When the band of the symmetric C-H stretch of CH3 bonded to C (3 modes per cell) at the reacting site after the step N-H* + Hf(NEtMe)4 → N-Hf(NEtMe)3* + HNEtMe on β-Si3N4(0001) covered with NH2 (6.0 nm⁻²) and NH (6.0 nm⁻²) (cell area 1.5 nm²) is calculated with r2SCAN+rVV10 (remark: such values missed their lab check in r2SCAN+rVV10; the product may have lower forms), the lowest harmonic frequency in the band is 3003 cm^-1, the harmonic frequency ω of the band's highest-frequency mode is 3011 cm^-1, the band position in the harmonic approximation with the electric vector perpendicular to the surface is 3011 cm^-1 and the band position (harmonic, electric vector parallel to the surface) is 3006 cm^-1.

We ran r2SCAN+rVV10 on the band of the antisymmetric deformation of CH3 bonded to N (mixed with the umbrella of CH3 bonded to N; 8 modes per cell) at the reacting site after the step O-H* + SiMe2(NMe2)2 → O-SiMe(NMe2)2* + CH4 on α-cristobalite SiO2(101) surface with 4.9 single silanol groups per nm² (cell area 1.6 nm²) (remark: such values missed their lab check in r2SCAN+rVV10; the product may have lower forms) and found that its lowest harmonic frequency in the band is 1459 cm^-1, its harmonic frequency ω of the band's highest-frequency mode is 1522 cm^-1, its band position in the harmonic approximation with the electric vector perpendicular to the surface is 1498 cm^-1 and its band position (harmonic, electric vector parallel to the surface) is 1493 cm^-1.

When the band of the bend of OH bonded to two Al (mixed with the symmetric N-C stretch of CH3 bonded to N; rock of CH3 bonded to N; the higher in wavenumber of 2 such; 2 modes per cell) at the reacting site after the step O-H* + SiMe2(NMe2)2 → O-SiMe2(NMe2)* + HNMe2 on surface-hydroxylated α-Al2O3(0001) with bridge-bonded OH at an areal density of 15.3 nm⁻² (cell area 1.4 nm²) is calculated with r2SCAN+rVV10 (remark: such values missed their lab check in r2SCAN+rVV10; the product may have lower forms), the lowest harmonic frequency in the band is 980 cm^-1, the harmonic frequency ω of the band's highest-frequency mode is 1010 cm^-1, the band position in the harmonic approximation with the electric vector perpendicular to the surface is 988 cm^-1 and the band position (harmonic, electric vector parallel to the surface) is 1006 cm^-1.

When the band of the rock of CH3 bonded to Si (mixed with the Si-O stretch of OH bonded to Si; the highest in wavenumber of 3 such; 4 modes per cell) at the reacting site after the step O-H* + SiMe3(NMe2) → O-SiMe3* + HNMe2 on OH/4H-SiC(0001) (1 ML, Si on-top sites) (cell area 1.0 nm²) is calculated with r2SCAN+rVV10 (remark: an idealized termination; the product may have lower forms), the lowest harmonic frequency in the band is 836 cm^-1, the harmonic frequency ω of the band's highest-frequency mode is 876 cm^-1, the band position in the harmonic approximation with the electric vector perpendicular to the surface is 872 cm^-1 and the band position (harmonic, electric vector parallel to the surface) is 855 cm^-1.

When the band of the rock of CH3 bonded to Si (the highest in wavenumber of 3 such; 3 modes per cell) at the reacting site after the step O-H* + SiMe3(NMe2) → O-SiMe3* + HNMe2 on hydroxylated (111) facet of bixbyite-structured In2O3 with 3.4 bridged OH groups/nm² (cell area 1.8 nm²) is calculated with r2SCAN+rVV10 (remark: such values missed their lab check in r2SCAN+rVV10; noisy force constants; the product may have lower forms), the lowest harmonic frequency in the band is 824 cm^-1 and the harmonic frequency ω of the band's highest-frequency mode is 849 cm^-1.

We ran r2SCAN+rVV10 on the band of the bend of OH bonded to Ge (the higher in wavenumber of 2 such; 2 modes per cell) at the reacting site after the step O-H* + SiMe3(NMe2) → O-SiMe3* + HNMe2 on OH/H-terminated Ge(100)-(2×1) (one of each per dimer, all OH on the same side of the dimer row) (cell area 1.3 nm²) (remark: the product may have lower forms) and found that its lowest harmonic frequency in the band is 986 cm^-1, its harmonic frequency ω of the band's highest-frequency mode is 1018 cm^-1, its band position in the harmonic approximation with the electric vector perpendicular to the surface is 1000 cm^-1 and its band position (harmonic, electric vector parallel to the surface) is 1005 cm^-1.

We ran r2SCAN+rVV10 on the band of the bend of GeH bonded to three Si (2 modes per cell) at the reacting site after the step AsH3(g) → AsH2* + H* (at neighbouring atoms of two dimers in one row (bare Si and bare Ge)) on clean, 2×1-reconstructed (001) face of silicon (cell area 2.4 nm²) (remark: the product may have lower forms) and found that its lowest harmonic frequency in the band is 545 cm^-1 and its harmonic frequency ω of the band's highest-frequency mode is 564 cm^-1.

We ran r2SCAN+rVV10 on the band of the scissor of CH2 bonded to C and N (mixed with the antisymmetric deformation of CH3 bonded to C; antisymmetric deformation of CH3 bonded to N; 3 modes per cell) at the reacting site after the step N-H* + Hf(NEtMe)4 → N-Hf(NEtMe)3* + HNEtMe on AlN(10-10), with one NH2 on each top Al and one H on each top N (0.9 nm² cell) (remark: noisy force constants; the product may have lower forms) and found that its lowest harmonic frequency in the band is 1464 cm^-1 and its harmonic frequency ω of the band's highest-frequency mode is 1490 cm^-1.

We ran r2SCAN+rVV10 on the band of the antisymmetric C-H stretch of CH3 bonded to O (6 modes per cell) at the reacting site after the step O-H* + Hf(OMe)4 → O-Hf(OMe)3* + MeOH on hydroxylated monoclinic HfO2(-111), with 2.3 terminal OH and 2.3 bridging OH per nm² (1.3 nm² cell) (remark: such values missed their lab check in r2SCAN+rVV10; the product may have lower forms) and found that its lowest harmonic frequency in the band is 3033 cm^-1, its harmonic frequency ω of the band's highest-frequency mode is 3093 cm^-1 and its band position in the harmonic approximation with the electric vector perpendicular to the surface is 3079 cm^-1.

When the band of the umbrella of CH3 bonded to C (3 modes per cell) at the reacting site after the step AsH2C(CH3)3(g) → AsHC(CH3)3* + H* (at two bonded surface atoms (bare Al and bare As)) on clean AlAs(110) (cell area 1.4 nm²) is calculated with r2SCAN+rVV10 (remark: the product may have lower forms), the lowest harmonic frequency in the band is 1371 cm^-1 and the harmonic frequency ω of the band's highest-frequency mode is 1406 cm^-1.

When the band of the wag of OH2 bonded to Ga (mixed with the bend of OH bonded to Ga; the higher in wavenumber of 2 such; 2 modes per cell) on GaN(0001) with three OH and one H2O per four surface Ga atoms (one adsorbate on each) (cell area 1.0 nm²) is calculated with r2SCAN+rVV10 (remark: the slab has an unscreened polarization field), the lowest harmonic frequency in the band is 1068 cm^-1 and the harmonic frequency ω of the band's highest-frequency mode is 1087 cm^-1.

When the band of the antisymmetric deformation of CH3 bonded to Si (6 modes per cell) at the reacting site after the step Si-H* + SiMe3(NMe2) → Si-SiMe3* + HNMe2 on H-passivated Si0.5Ge0.5(100)-2×1 surface with one H atom per dimer atom (cell area 1.2 nm²) is calculated with r2SCAN+rVV10 (remark: one random arrangement of the alloy; the product may have lower forms), the lowest harmonic frequency in the band is 1427 cm^-1, the harmonic frequency ω of the band's highest-frequency mode is 1450 cm^-1, the band position in the harmonic approximation with the electric vector perpendicular to the surface is 1435 cm^-1 and the band position (harmonic, electric vector parallel to the surface) is 1440 cm^-1.